{"formula": "Sc2O3", "sg": "R-3c", "case": "-3% uniaxial strain along [1-100], other dimensions held", "xc": "PBEsol", "lowest optical phonon at the zone centre (negative if imaginary) [cm⁻¹]": 210.1}
{"formula": "MgCu2", "sg": "Fd-3m", "xc": "r²SCAN", "density of states within about 0.2 eV of the Fermi level [states/eV per atom]": 0.404}